Within LDA, the Ta-Rh compound TaRh3 in P63/mmc, hexagonal (in the unit cell of TaCo3) is found to have a density of electronic states g(E) within roughly 0.2 eV on either side of the Fermi level of 0.457 states/eV per atom.
YB6 in Pm-3m (+3% uniaxial strain along [111]) was studied in PBEsol+SOC, where its density of electronic states g(E) within roughly 0.2 eV on either side of the Fermi level equals 0.120 states/eV per atom.